Calculated properties

Compound & Space group & Theory & Result \\
\hline
RuNiAl2 & Fm-3m, no. 225 & DFT-LDA & average DOS within approximately ±0.2 eV of the Fermi level 0.389 states/eV per atom; ⟨v_F⟩ 4.633 10⁵ m/s \\
LuNiBC & P4/nmm, no. 129 & DFT (PBEsol) & volumetric mass density 9.574 g/cm3; average nearest-neighbour interatomic distance 1.842 Å; a-axis lattice constant 3.452 Å; c-axis lattice parameter 7.465 Å; Lu-site bond length averaged over the 5 nearest neighbours 2.418 Å \\